Simulation summary

| Crystal | Space group | Case | Theory | Remark | Result |
|---|---|---|---|---|---|
| ZnAl2O4 spinel | Fd-3m | - | PBEsol | - | calculated largest spacing between adjacent energy levels near the Fermi level 3.965 eV; calculated E$_{LUMO}$ − E$_{HOMO}$ 3.965 eV |
| rocksalt LiH | - | (110) facet, 7.0 Å thin film | HSE03 | - | calculated minimum direct band gap 3.691 eV |
| TiSiO$_4$ | No. 65 | N$_{O}$ (next to 1 Si and 2 Ti), 1/16 substitution | HSEsol | doubtful | calculated largest spacing between adjacent energy levels near the Fermi level 1.650 eV |
| SnSiGe | No. 8 | - | PBE | doubtful: the gap is so narrow that the bands may be crossed or inverted | calculated minimum direct band gap 0.018 eV |
| hcp Cs | - | (0001) facet, 13.2 Å thin film | PBE | - | avg. NN distance r$_{NN}$ 5.455 angstrom; film thickness (nucleus to nucleus) 8.827 angstrom; min. internuclear distance 5.455 angstrom |
| Cu$_2$Zn | No. 63 | (001) facet, 9.2 Å thin film | PET-MAD-S 1.6 (machine-learned potential) | - | specific surface energy 1.60 J/m^2 |
| RhCoAl$_2$ | No. 123 | (110) facet, 8.3 Å thin film | WC | - | DOS near E$_F$ (about ±0.2 eV) 0.519 states/eV per atom; DOS spin polarization near E$_F$ -18.52 %; largest atomic spin magnetic moment 0.401 μ_B |
| orthorhombic RuB$_2$ | - | (100) facet, 8.5 Å thin film | r2SCAN+D3(BJ)-ATM | - | E$_{vac}$ − E$_F$ 5.04 eV |
| ordered InSe$_{0.5}$S$_{0.5}$ | No. 8 | two-dimensional (2D) nanosheet, 3 ML | PBEsol+D3(BJ) | - | calculated band gap 1.57 eV |
| beta-tin Si | I41/amd | In substituting for Si, 2.08% In | PBEsol | doubtful | DOS near E$_F$ (about ±0.4 eV) 0.379 states/eV per atom |
| HfSnSi2O8 | Cm | - | r2SCAN | - | effective mass of electrons 0.50 m_e |
| WZrSi2 | - | (010) film, about 10 Å thick (on the ordered crystal's own axes), with Ta for the outermost Zr | revPBE | - | DOS near E$_F$ (about ±0.2 eV) 0.863 states/eV per atom |